Simulation summary

HSE06 hybrid DFT run on orthorhombic SnZnN₂ (space group Pna2₁, orthorhombic) finished: computed bandgap = 1.34 eV
r2SCAN meta-GGA run on MnCa₆N₅ (space group P6₃/mcm, hexagonal) finished: volume per atom = 17.0 Å³ per atom
r²SCAN+rVV10 run on Pd₄Sb₃Te₅ (space group R3, rhombohedral) finished: bulk modulus B = 86 GPa
r²SCAN+rVV10 run on InBiS (space group C2/m, monoclinic), neutral sulfur monovacancy finished: total magnetic moment change ΔM upon vacancy formation = 0.00 μ_B
r²SCAN with the RPA's correction run on GaHg₂AgS₄ (space group I4̄2m, tetragonal), neutral silver monovacancy finished: silver vacancy energy E_vac with the random-phase approximation (RPA) correction = 1.30 eV
r2SCAN meta-GGA run on SnGaV₄C₂ (space group Pmmn, orthorhombic), neutral gallium monovacancy, μ_Ga at the Ga-rich limit finished: E_form = 1.24 eV
r2SCAN meta-GGA run on Al₂Mn₃B₂ (space group Cmmm, orthorhombic) finished: density = 5.21 g cm⁻³, energy relative to competing phases = 31 meV/atom, cohesive energy of the solid = 4.52 eV per atom, density of states at the Fermi level = 0.38 per eV per atom
r²SCAN+rVV10 run on AlZnAsS (space group R3m, rhombohedral) finished: density = 3.93 g cm⁻³, energy relative to competing phases = 2 meV/atom, cohesive energy of the solid = 3.67 eV per atom